Calculated properties

formula; symmetry; method; volume [Å³/atom]
Mo7Tc; Im-3m; DFT (r2SCAN); 15.5
RbAg2AsS4; I-42m; r2SCAN+rVV10; 23.8
Ta4SeS; P4mm; vdW-DF-cx; 17.4
SeF4; P212121; r2SCAN+D4; 15.1
Ba2SrTi2O7; Fmm2; hybrid DFT (HSE06); 13.8
Cu3TaTeSe2S; Cm; hybrid DFT (HSE06); 24.1
In2Se; P-3m1; HSE06+D3; 25.8
Y4ZnGa3; Im-3m; DFT (r2SCAN); 22.6
HfZr3O; C2/m; DFT (r2SCAN); 18.9
Sr3NiIrO6; R-3c; DFT (r2SCAN); 13.4
HfSb; Cmcm; rev-vdW-DF2; 22.7
Sc5Mo2; I4/mmm; DFT (r2SCAN); 21.9